DFT results

formula, symmetry, case, theory, remark, result
Ag2ZnSiSe4, No. 82, Al(Zn) center, r2SCAN with HSE06 band edges, -, trap level E_t − E_v (+/0) 1.95 eV; trap depth E_c − E_t (+/0) 0.02 eV
Ca5Bi3F, No. 140, "Li(Ca) center, crystallographic site 16l, frac. coords. 0.15 0.65 0.14, growth regime where the defect forms most easily", r2SCAN+rVV10 with HSE06 band edges, -, formation energy at the VBM for charge state 0 0.54 eV; formation energy at the VBM for charge state -1 0.55 eV
bcc molybdenum, -, diffusion of interstitial helium, r2SCAN meta-GGA, -, energy barrier for three-dimensional migration 0.06 eV
Zn2SnSiN4, No. 31, Zn(Sn) center, r2SCAN with HSE06 band edges, further charges may be stable, unpaired electron count at charge -1 1; unpaired electron count at charge -2 0.00